DFT results

crystal; case; theory; remark; result
clean (111) surface of copper; "reaction C6H9* + H2 → BuCCH + H* at a full inhibitor layer of 1-hexyne (bound by BuCCH → C6H9* + ½ H2; 6.1 per nm²), 1.48 nm² slab cell, gas phase at 10 Pa"; transition-state theory on rev-vdW-DF2//r2SCAN+rVV10; "r2SCAN+rVV10 missed its lab check on layers' densities and losses; a higher saddle may lie on the way; a lower path may exist"; "decadic logarithm of the reverse reaction rate constant, k in s⁻¹, at 250 °C 1.4; log10 of the reactive uptake coefficient at 250 °C -14.7"
clean (100)-oriented TiN surface; "reaction [C2H5S]* + Ru(tmm)(CO)3 → [C2H5S]Ru(tmm)(CO)2* + CO (Ru(tmm)(CO)3 = tricarbonyl(trimethylenemethane)ruthenium) at a full inhibitor layer of diethyl disulfide (bound by Et2S2 → 2 C2H5S*; 2.8 per nm²), less one molecule per cell,, 1.78 nm² slab cell, gas phase at 10 Pa"; transition-state theory on r2SCAN+rVV10; "not checked against measurements; a higher saddle may lie on the way; from a constrained structure, not a true saddle; other bonds change too; with estimated vibrations"; decadic logarithm of the reverse reaction rate constant, k in s⁻¹, at 250 °C -3.4
clean (0001) surface of ruthenium; "reaction [C4H9O3Si]H* + RuO4 → [C4H9O3Si]RuO3(OH)* at a full inhibitor layer of butyltrihydroxysilane (bound by Si(nBu)(OH)3 → SiC4H11O3* + ½ H2; 5.1 per nm²), less one molecule per cell,, 1.57 nm² slab cell, gas phase at 10 Pa"; transition-state theory on optB88-vdW//r2SCAN+rVV10; "not checked against measurements; from a constrained structure, not a true saddle; other bonds change too; the reference layer relaxed to a lower form; the top may be a constrained point on the way into the layer; with estimated vibrations"; decadic logarithm of the reverse reaction rate constant, k in s⁻¹, at 250 °C -4.8
clean (110) surface of tungsten; "reaction Hf(MeCp)2Me2 → C14H19Hf* + H* (by C-H scission; Hf(MeCp)2Me2 = dimethylbis(methylcyclopentadienyl)hafnium) at a full inhibitor layer of acetylacetone (enol) (bound by Hacac → C5H7O2* + ½ H2; 2.7 per nm²), 1.48 nm² slab cell, gas phase at 10 Pa"; transition-state theory on r2SCAN+rVV10; "not checked against measurements; a product has no bond to the surface, and might desorb; with estimated vibrations"; decadic logarithm of the reverse reaction rate constant, k in s⁻¹, at 250 °C 2.1
monoclinic HfO2(001) (aminated, bridging NH2: 3.8 nm⁻², bridging OH: 3.8 nm⁻²); reaction O-H* + MoCl5 → O-MoCl4* + HCl, 1.06 nm² slab cell, gas phase at 10 Pa; transition-state theory on optB88-vdW//r2SCAN+rVV10; "r2SCAN+rVV10 missed its lab check on sticking probabilities; the slab has a lower form; with estimated vibrations"; "decadic logarithm of the reverse reaction rate constant, k in s⁻¹, at 250 °C 10.2; log10 of the reactive uptake coefficient at 250 °C 0.0"
clean (0001) surface of cobalt; "reaction Ru(EtCp)(NC4H4) → C11H12NRu* + H* (by C-H scission; Ru(EtCp)(NC4H4) = (ethylcyclopentadienyl)(pyrrolyl)ruthenium), 0.84 nm² slab cell, gas phase at 10 Pa"; transition-state theory on r2SCAN+rVV10; "this method missed its lab check on sticking probabilities; a higher saddle may lie on the way; crowded by its periodic images"; decadic logarithm of the reverse reaction rate constant, k in s⁻¹, at 250 °C 7.5
amorphous Al2O3 with 7.2 OH per nm²; "reaction O-H* + MoO2(acac)2 → O-MoO2(acac)* + Hacac (MoO2(acac)2 = bis(acetylacetonato)dioxomolybdenum) at a full inhibitor layer of acetylacetone (enol) (bound by Hacac + OH* → C5H7O2* + H2O; 3.6 per nm²), less one molecule per cell,, 1.11 nm² cell, gas at 10 Pa"; transition-state theory on ωB97M-V//r2SCAN+rVV10; "not checked against measurements; from a constrained structure, not a true saddle; one patch of a glass that a learned potential made; the inhibitors move aside, over an unknown barrier; the slab has a lower form; the top may be a constrained point on the way into the layer; with estimated vibrations"; "decadic logarithm of the reverse reaction rate constant, k in s⁻¹, at 250 °C 7.7; log10 of the reactive uptake coefficient at 250 °C -8.1"
amorphous SiO2 with 4.1 F per nm²; reaction F* + Hf(MeCp)2Me(OMe) → OMe* + Hf(MeCp)2MeF (Hf(MeCp)2Me(OMe) = methoxo(methyl)bis(methylcyclopentadienyl)hafnium), 1.45 nm² cell, gas at 10 Pa; transition-state theory on optB88-vdW//r2SCAN+rVV10; "r2SCAN+rVV10 missed its lab check on sticking probabilities; a higher saddle may lie on the way; an unconfirmed saddle; from a constrained structure, not a true saddle; one patch of a glass that a learned potential made; the slab has a lower form"; "decadic logarithm of the reverse reaction rate constant, k in s⁻¹, at 250 °C 3.4; log10 of the reactive uptake coefficient at 250 °C -6.1"
amorphous MoO3 with 4.1 OH per nm² (a model of molybdenum's native oxide); "reaction O-H* + MoO2Cl2 → O-MoO2Cl* + HCl at a full inhibitor layer of pyridine (bound by pyridine → C5H4N* + H*; 2.0 per nm²), 1.46 nm² cell, gas at 10 Pa"; transition-state theory on rev-vdW-DF2//r2SCAN+rVV10; "not checked against measurements; from a constrained structure, not a true saddle; its electronic state is in doubt; one patch of a glass that a learned potential made; with estimated vibrations"; "decadic logarithm of the reverse reaction rate constant, k in s⁻¹, at 400 °C 12.8; log10 of the reactive uptake coefficient at 400 °C 0.0"
bare Rh(111); reaction Ru(EtCp)2 → Ru(EtCp)* + EtCp* (Ru(EtCp)2 = bis(ethylcyclopentadienyl)ruthenium), 0.99 nm² cell, gas at 10 Pa; transition-state theory on r2SCAN+rVV10; "this method missed its lab check on sticking probabilities; a higher saddle may lie on the way; crowded by its periodic images; r2SCAN+rVV10's magnetism here may be an artefact"; "decadic logarithm of the reverse reaction rate constant, k in s⁻¹, at 250 °C 3.9; log10 of the reactive uptake coefficient at 250 °C 0.0"
wurtzite-type CoO(0001) surface with a bridging OH coverage of 5.7 nm⁻² (model of the native oxide of Co); "reaction Ru(tmm)(CO)3 → Ru(tmm)(CO)2* + CO (Ru(tmm)(CO)3 = tricarbonyl(trimethylenemethane)ruthenium) at a full inhibitor layer of butylphosphonic acid (bound by BuPO3H2 → PC4H10O3* + H*; 2.8 per nm²), less one molecule per cell,, 1.40 nm² slab cell, gas phase at 10 Pa"; transition-state theory on r2SCAN+rVV10; "not checked against measurements; a product has no bond to the surface, and might desorb; an unconfirmed saddle; with estimated vibrations"; decadic logarithm of the reverse reaction rate constant, k in s⁻¹, at 250 °C 6.3
bare TaN(100) (cubic, distorted); "reaction Ta(NMe2)5 → Ta(NMe2)4* + NMe2* (Ta(NMe2)5 = pentakis(dimethylamido)tantalum) at a full inhibitor layer of acetic acid (bound by AcOH → C2H3O2* + ½ H2; 5.2 per nm²), less one molecule per cell,, 1.54 nm² slab cell, gas phase at 10 Pa"; transition-state theory on rev-vdW-DF2//r2SCAN+rVV10; "not checked against measurements; a product has no bond to the surface, and might desorb; from a constrained structure, not a true saddle; its electronic state is in doubt; the ideal slab's distortion is peculiar to this cell; with estimated vibrations"; decadic logarithm of the reverse reaction rate constant, k in s⁻¹, at 250 °C -1.9
clean (110) surface of molybdenum; "reaction C3H10NSi* → CH3* + C2H7NSi* at a full inhibitor layer of hexamethyldisilazane (bound by SiMe3(NHSiMe3) → SiC3H10N* + SiC3H9*; 1.3 per nm²), A = 1.54 nm² per cell"; transition-state theory on r2SCAN+rVV10; "this method missed its lab check on layers' densities and losses; the products may lie far above their lowest places; with estimated vibrations"; decadic logarithm of the reverse reaction rate constant, k in s⁻¹, at 250 °C -0.7
amorphous Si3N4 with 4.3 NH2 and 4.3 NH per nm², carrying the product of N-H* + MoCp2H2 → N-MoH2(C5H5)* + CpH; reaction MoH2(C5H5)* + H2 → MoH3(C5H5)* + H* (with that H on an atom that held the fragment), 1.16 nm² slab cell, gas phase at 10 Pa; transition-state theory on ωB97M-V//r2SCAN+rVV10; "not checked against measurements; its edge-sharing tetrahedra may be unusually reactive; one patch of a glass that a learned potential made; the slab has a lower form"; decadic logarithm of the reverse reaction rate constant, k in s⁻¹, at 250 °C 6.4
bare Pnma-NiSi(010) (b < a, c); reaction Ru(EtCp)2 → Ru(EtCp)* + EtCp* (Ru(EtCp)2 = bis(ethylcyclopentadienyl)ruthenium), 1.13 nm² slab cell, gas phase at 10 Pa; transition-state theory on rev-vdW-DF2//r2SCAN+rVV10; "this method missed its lab check on sticking probabilities; a higher saddle may lie on the way; crowded by its periodic images; the slab has a lower form"; "decadic logarithm of the reverse reaction rate constant, k in s⁻¹, at 250 °C -0.4; log10 of the reactive uptake coefficient at 250 °C 0.0"
NH2/H-terminated Si(100)-(2×1) (one of each per dimer, all NH2 on the same side of the dimer row); reaction MoOCl4 → MoCl4* + O*, 1.18 nm² slab cell, gas phase at 10 Pa; transition-state theory on optB88-vdW//r2SCAN+rVV10; "r2SCAN+rVV10 missed its lab check on sticking probabilities; with estimated vibrations"; "decadic logarithm of the reverse reaction rate constant, k in s⁻¹, at 250 °C -8.0; log10 of the reactive uptake coefficient at 250 °C 0.0"